Computed values

| compound | symmetry | case | theory | remark | result |
|---|---|---|---|---|---|
| PMnO3 | P4mm | at 5 GPa | r2SCAN+rVV10 | - | net magnetic moment μ 0.7 μB/atom |
| Cu2GaScO4 | P-3m1 | - | PBEsol | without LO-TO splitting | highest optical phonon frequency at Γ 744 cm^-1 |